First-principles data

PBEsol+DMFT gives neutral Cu on the Ir site (site 2 of 2) in tetragonal Ti2Ir2CoCuAl2 (P-4m2, no. 115) (supercell size: 32 atoms) a largest long-lived d-shell local moment in the paramagnetic state of 0.838 μ_B and a maximum equal-time d-shell moment of 1.577 μ_B.